When an N dangling bond (backed by two Si) with added H near the interface of SiO2 on Si3N4 (6.0 Å deep in a-Si3N4, measured from interface 2) is calculated with r2SCAN meta-GGA (remark: one site in one model; shallow levels aren't counted; a lower structure may be missing), the equilibrium charge state over the entire bandgap of amorphous Si3N4 is 0.00 e.